OFR2 gives the neutral point defect Vac_Sn (site 3 of 3) in hexagonal Sr-Nb-Sn compound SrNb6Sn6 in P6/mmm (26-atom simulation cell, with respect to the elemental phases) a defect formation energy of 3.16 eV.
MACE-MPA-0 (machine-learned potential) predicts that the (110) surface of Hf2NbCN2 in I4mm (6.7 Å film) has a surface energy of 1.55 J/m2.
HSEsol+SOC gives In2Se in P63/mmc a density of states within about 0.2 eV of the Fermi level of 0.274 states/eV per atom.
DFT (PBEsol) predicts that Sb substituting for Pd (10-fold site) in Pd3S in Cmcm (4.17% Sb) has a density of states within about 0.4 eV of the Fermi level of 0.540 states/eV per atom.